[r2SCAN+rVV10] methyl-functionalized amorphous SiO2 (model of SiOCH) with 2.8 Si-CH3/nm² and 1.4 OH/nm², reaction O-H* + Hf(MeCp)2Me2 → O-Hf(MeCp)2Me* + CH4 (Hf(MeCp)2Me2 = dimethylbis(methylcyclopentadienyl)hafnium), surface cell area 1.45 nm² (remark: this method missed its lab check on barriers; one patch of a glass that a learned potential made; the slab may have a lower form): energy barrier with respect to the adsorbed state = 0.43 eV, ΔETS (vs. separated reactants) = -0.38 eV